First-principles data

Ba3W2O9 (space group R-3c) | r²SCAN+rVV10 | crystallographic density D_x: 7.51 g/cm3 | energy relative to the most stable decomposition products: -12 meV/atom | cohesion energy: 6.49 eV/atom
cadmium diarsenide (CdAs2) (space group Pna21, orthorhombic) | r²SCAN+rVV10 | crystallographic density D_x: 5.37 g/cm3 | energy relative to the most stable decomposition products: 24 meV/atom | cohesion energy: 2.59 eV/atom [lab value: CdAs2 (tetragonal, I4122): density 5.64 g/cm³]
NiYLa2 (space group Pnma, orthorhombic) | DFT (r2SCAN) | crystallographic density D_x: 6.00 g/cm3 | cohesion energy: 4.32 eV/atom | N(E_F): 1.12 per eV per atom
Ho5AsS4 (space group Immm) | DFT (r2SCAN) | crystallographic density D_x: 8.05 g/cm3 | energy relative to the most stable decomposition products: 5 meV/atom | N(E_F): 0.39 per eV per atom
CuHf3O (space group Cmcm, orthorhombic) | DFT (r2SCAN) | crystallographic density D_x: 12.97 g/cm3 | energy relative to the most stable decomposition products: 31 meV/atom | cohesion energy: 6.37 eV/atom | N(E_F): 0.77 per eV per atom
La3AgSnS7 (space group P63) | r²SCAN+rVV10 | crystallographic density D_x: 5.09 g/cm3 | energy relative to the most stable decomposition products: -7 meV/atom | cohesion energy: 5.16 eV/atom [lab value: density 5.158 g/cm³ (hexagonal, X-ray density)]
1T-zirconium disulfide | r²SCAN+D4 | crystallographic density D_x: 3.71 g/cm3 | energy relative to the most stable decomposition products: -57 meV/atom [lab value: density 3.87 g/cm³ (hexagonal)]
InSb2Te (space group P4/mmm) | r²SCAN+rVV10 | crystallographic density D_x: 6.91 g/cm3 | energy relative to the most stable decomposition products: 74 meV/atom | cohesion energy: 2.83 eV/atom | N(E_F): 0.48 per eV per atom
Al4Ag8Th (space group I4/mmm, tetragonal) | DFT (r2SCAN) | crystallographic density D_x: 8.32 g/cm3 | energy relative to the most stable decomposition products: 127 meV/atom | cohesion energy: 3.38 eV/atom | N(E_F): 0.41 per eV per atom
ZnErCsTe3 (space group Cmcm, orthorhombic) | hybrid DFT (HSE06) | crystallographic density D_x: 5.64 g/cm3 | energy relative to the most stable decomposition products: -25 meV/atom [lab value: density 5.916 g/cm³ (orthorhombic, 153 K, calculated from X-ray cell)]
Cu18Sr17NaP18 (space group P-3m1, trigonal) | DFT (r2SCAN) | crystallographic density D_x: 4.80 g/cm3 | energy relative to the most stable decomposition products: -4 meV/atom | cohesion energy: 3.94 eV/atom | N(E_F): 0.09 per eV per atom
FeIn8V7O32 (space group Fmm2) | DFT (r2SCAN) | crystallographic density D_x: 4.72 g/cm3 | energy relative to the most stable decomposition products: 27 meV/atom | cohesion energy: 5.23 eV/atom
NdTlSe2 (space group R-3m, rhombohedral) | hybrid DFT (HSE06) | crystallographic density D_x: 6.76 g/cm3 | energy relative to the most stable decomposition products: -30 meV/atom
ZrHfN (space group P-3m1, trigonal) | DFT (r2SCAN) | crystallographic density D_x: 9.85 g/cm3 | energy relative to the most stable decomposition products: 24 meV/atom | cohesion energy: 6.96 eV/atom | N(E_F): 0.85 per eV per atom
Zn2P2S6 (space group C2/m) | r²SCAN+rVV10 | crystallographic density D_x: 3.23 g/cm3 | energy relative to the most stable decomposition products: -3 meV/atom | cohesion energy: 3.42 eV/atom [lab value: density 3.18 g/cm³ (monoclinic)]
Ga3ReN20O56 (space group P1, triclinic) | r²SCAN+rVV10 | crystallographic density D_x: 2.65 g/cm3 | energy relative to the most stable decomposition products: 49 meV/atom | cohesion energy: 3.84 eV/atom
SnHgAg2Te2Se2 (space group P1, triclinic), spin polarization neglected | r²SCAN+rVV10 | crystallographic density D_x: 6.49 g/cm3 | cohesion energy: 2.82 eV/atom
In2GeI8 (space group C2/m, monoclinic) | r²SCAN+rVV10 | crystallographic density D_x: 4.79 g/cm3 | energy relative to the most stable decomposition products: 30 meV/atom | cohesion energy: 2.41 eV/atom
Be15Ge16SbP32 (space group P-4) | hybrid DFT (HSE06) | crystallographic density D_x: 3.52 g/cm3 | energy relative to the most stable decomposition products: 59 meV/atom
LaNbN2 (space group P63/mmc) | DFT (r2SCAN) | crystallographic density D_x: 8.01 g/cm3 | energy relative to the most stable decomposition products: 114 meV/atom | cohesion energy: 6.33 eV/atom | N(E_F): 0.11 per eV per atom
InAu2Yb (space group Fm-3m, cubic) | r²SCAN+rVV10 | crystallographic density D_x: 13.82 g/cm3 | energy relative to the most stable decomposition products: 3 meV/atom | cohesion energy: 3.85 eV/atom | N(E_F): 0.69 per eV per atom
InPbLiO4 (space group P4322, tetragonal) | r²SCAN+rVV10 | crystallographic density D_x: 6.97 g/cm3 | energy relative to the most stable decomposition products: 21 meV/atom | cohesion energy: 4.26 eV/atom
AlBe2Ru2 (space group P4/mbm, tetragonal) | DFT (r2SCAN) | crystallographic density D_x: 7.50 g/cm3 | energy relative to the most stable decomposition products: -66 meV/atom | cohesion energy: 5.37 eV/atom | N(E_F): 0.17 per eV per atom
KCuTiTe3 (space group Cmcm) | r²SCAN+rVV10 | crystallographic density D_x: 5.41 g/cm3 | energy relative to the most stable decomposition products: 31 meV/atom | cohesion energy: 3.70 eV/atom | N(E_F): 0.10 per eV per atom